Calculated properties

- Sr3Ag4In4 (space group Immm): r2SCAN meta-GGA mean Bader basin volume (Sr) 20.8 Å³, mean Bader basin volume (Ag) 29.1 Å³, mean Bader basin volume (In) 27.8 Å³
- CsKCuSb (space group Cmcm): HSE06 hybrid DFT computed band gap 1.2 eV
- Ba3Co4Ga4 (space group I-42m): r2SCAN meta-GGA states at the Fermi level 0.60 per eV per atom
- La6Ga11NbO28 (space group C2): r²SCAN shifted to the HSE06 gap refractive index at long wavelengths 1.92, electronic permittivity 3.68, refractive index at 589 nm 1.95, birefringence at long wavelengths 0.027, birefringence at 589 nm 0.029, Abbe number 40
- ScFe2NiC (space group P4/mmm): r2SCAN meta-GGA (remark: metallic, and in good metals electrons carry most of the heat) bulk over shear modulus 2.23, longitudinal sound speed 6.23 km/s, transverse sound speed 3.30 km/s, mean sound speed 3.69 km/s, Debye temperature 483 K, minimum lattice thermal conductivity 1.4 W/(m K)
- C6H14ClNO3Zn (space group P-1): r²SCAN+rVV10 mean Bader charge (N) -1.12 e, mean Bader charge (H) 0.13 e, mean Bader charge (Zn) 1.29 e, mean Bader charge (C) 0.40 e, mean Bader charge (O) -1.21 e, mean Bader charge (Cl) -0.70 e
- Sc8Co2Ru (space group C2/m): r2SCAN meta-GGA absorption of a small sphere in water (400 to 700 nm) 12 μm²/μm³, absorption of a small sphere in water (700 to 1350 nm) 5.3 μm²/μm³
- TaRhGa (space group P-6m2): r2SCAN meta-GGA mean Bader basin volume (Ta) 14.2 Å³, mean Bader basin volume (Rh) 17.6 Å³, mean Bader basin volume (Ga) 13.7 Å³
- Sr5BiNi2O10 (space group I4/mmm): r²SCAN+U net moment 0.1 μB per atom
- Cu3In2(PO4)4 (space group P2_1/c): r²SCAN+U electrons per atom (filled shells, Cu 3d) 9.2, band centre from the valence band top (filled shells, Cu 3d) -3.26 eV, electrons per atom (filled shells, In 5s) 0.5, band centre from the valence band top (filled shells, In 5s) -6.61 eV, electrons per atom (filled shells, In 5p) 0.7, band centre from the valence band top (filled shells, In 5p) -5.07 eV
- Fr2LiLaI6 (space group Fm-3m): r²SCAN+rVV10 energy of formation -1.7 eV per atom
- Ca3Cu4Ga2 (space group C2/m): r2SCAN meta-GGA states at the Fermi level per eV per atom of its element (Ca 3d) 0.37, states at the Fermi level per eV per atom of its element (Cu 3d) 0.12, states at the Fermi level per eV per atom of its element (Ga 4s) 0.030, states at the Fermi level per eV per atom of its element (Ga 4p) 0.75